Calculated properties

Compound	Symmetry	Functional	Result
C11H21AlO6	#2	r²SCAN+rVV10	Vzz at the Al nucleus -5.78 ×10²¹ V/m²; EFG asymmetry (Al) 0.81; Al NQCC (absolute value) 20.5 MHz; maximum aluminum nuclear quadrupole resonance (NQR) frequency 5.59 MHz
C1 In1 Mn2	#194	r²SCAN	calculated energy gap 0.0 eV
Ga1 N4 Ta1 Zn2	#31	r²SCAN	hole mass along the a-axis 0.85 mₑ; mh* (∥ c) 2.4 mₑ; m*h,b 3.0 mₑ
O6 P2 Sr1 Tl2	#12	r²SCAN shifted to the HSE06 gap	long-wavelength refractive index 1.91; ε_inf 3.65; RI at 589 nm 1.95; optical birefringence (λ → ∞) 0.027; birefringence (λ = 589 nm) 0.025; Abbe number Vd 30
La2 Ni1 Te1	#166	r²SCAN+rVV10	average net Bader charge per La atom 1.39 e; average net Bader charge per Ni atom -1.52 e; average net Bader charge per Te atom -1.27 e
C12H12N2O4	#2	r²SCAN+rVV10	calculated Eg^dir 3.38 eV
Gd1 Rb1 Te4	#125	r²SCAN+rVV10	net magnetic moment μ 0.0 μ_B/atom
Cu1 Ga3 Pd4 Y2	#115	r²SCAN	shear modulus 25.0 GPa; E 70.2 GPa; Poisson ratio 0.40; calculated density 8.12 g/cc; K 120 GPa; elastic anisotropy index Aᵁ 1.8
YSc2Al3	P4/mmm	r²SCAN	Bader volume averaged over Y sites 17.5 Å^3; Bader volume averaged over Sc sites 12.7 Å^3; Bader volume averaged over Al sites 26.7 Å^3
K2Ga2As2O	C2/m	r²SCAN	Vzz at the O nucleus 10.9 ×10²¹ V/m²; EFG asymmetry (O) 0.10; O NQCC (absolute value) 6.73 MHz; maximum oxygen nuclear quadrupole resonance (NQR) frequency 2.02 MHz
Cs1 K1 Np1 S3	#15	r²SCAN+rVV10	effective DOS Nv (T = 300 K) 2.4e+20 per cm³; separation of the two highest valence bands in the VBM spin channel 0.00 eV; energy separation between the spin-up and spin-down valence-band maxima 0.69 eV
Pt1 Rh4 Sn3 Sr2	#115	r²SCAN	4d-projected electron count per Rh site in the occupied bands 8.6; mean energy of the filled rhodium 4d states measured from the Fermi level -2.29 eV; 5d-projected electron count per Pt site in the occupied bands 9.1; mean energy of the filled platinum 5d states measured from the Fermi level -3.07 eV; 5s-projected electron count per Sn site in the occupied bands 1.5; mean energy of the filled tin 5s states measured from the Fermi level -7.83 eV
Co1 La1 Mn1 O6 Sr1	#8	r²SCAN+U	Bader volume averaged over Sr sites 14.9 Å^3; Bader volume averaged over La sites 17.2 Å^3; Bader volume averaged over Co sites 7.2 Å^3; Bader volume averaged over Mn sites 6.5 Å^3; Bader volume averaged over O sites 11.5 Å^3
Y3Ag2Ga	P-3m1	r²SCAN	shear modulus 29.6 GPa; E 78.1 GPa; Poisson ratio 0.32; calculated density 6.48 g/cc; K 71.8 GPa; elastic anisotropy index Aᵁ 0.45
Ag5F7	P-1	r²SCAN	effective mass of holes at an angle of 10° to [101] 2.0 mₑ; effective mass of holes at an angle of 26° to [1−1−1] 13 mₑ
Cu1 Ru2 Sc4 Sn1	#166	r²SCAN	3d-projected electron count per Sc site in the occupied bands 1.9; mean energy of the filled scandium 3d states measured from the Fermi level -2.07 eV; 4d-projected electron count per Ru site in the occupied bands 7.6; mean energy of the filled ruthenium 4d states measured from the Fermi level -2.03 eV; 3d-projected electron count per Cu site in the occupied bands 9.7; mean energy of the filled copper 3d states measured from the Fermi level -3.33 eV